Simulation summary

Crystal	Space group	System	Functional	Remark	Result
Cd₄Sn₃S₃Se₄	R3m, rhombohedral	constrained to the Sn₃Ge₄S₃Se₄ lattice	DFT (PBEsol)	-	density of states within about 0.4 eV of the Fermi level 0.108 states/eV per atom
HgMg₅S₄Se₂	P3m1, trigonal	-	hybrid DFT (HSE06)	-	volume 24.3 Å³ per atom
ZnSr₃	P4/mmm, tetragonal	-	DFT (LDA)	-	density of states within about 0.2 eV of the Fermi level 0.745 states/eV per atom; mean Fermi velocity 4.107 10⁵ m/s
C₂N₂S	Pbca, orthorhombic	biaxial ε∥ = +2%, (100) plane	HSE06+D3(BJ)	-	theoretical smallest direct gap 5.012 eV
Hg3CdS4	P-43m	-	PET-OMat-S (machine-learned potential)	-	formation energy -0.25 eV per atom
Mo₂WGe₂Si₄	C2/m, monoclinic	-	PET-MAD-S 1.6 (machine-learned potential)	-	formation energy -0.26 eV per atom
AgCu2Al	P4/mmm	-	MACE-MPA-0 (machine-learned potential)	-	formation energy -0.07 eV per atom
TaNb4	C2/m	-	DFT (LDA)	-	density of states within about 0.2 eV of the Fermi level 1.515 states/eV per atom
SnPb₇S₆Se₂	C2/m, monoclinic	under biaxial strain of -1.5% in the (100) plane, other dimensions fixed	GW (G0W0 from r2SCAN)	-	theoretical band gap 0.28 eV
ordered Sr₀.₅Ca₀.₅PtAl₃	Amm2, orthorhombic	-	DFT (r2SCAN)	-	density of states within about 0.2 eV of the Fermi level 0.394 states/eV per atom
GaAl4Sb2As3	I-4m2	-	DFT (PBEsol)	-	formation energy -0.28 eV per atom
Ir₂Co₇Y₃	R3̄m, rhombohedral	-	DFT (PBEsol)	-	theoretical band gap 0.00 eV
TaYMg₂O₆	R3, rhombohedral	-	DFT (PBEsol)	doubtful	hole mass (harmonic mean over directions) 3.260 m_e
BiKBaTe₃	P2₁/m, monoclinic	-	DFT (PBEsol)	-	hole mass (harmonic mean over directions) 0.951 m_e
Al₅IrFe₄	P4/mmm, tetragonal	biaxial ε∥ = -1.6%, (001) plane	PBEsol+SOC	-	magnetic moment 0.25 μB per atom
Pd₂ZrSi₃	I4/mmm, tetragonal	constrained to the ZrNi₂Si₃ lattice	DFT (r2SCAN)	-	mean distance to the nearest neighbour 2.328 Å; mean distance from the Pd site to its first shell of neighbours 2.272 Å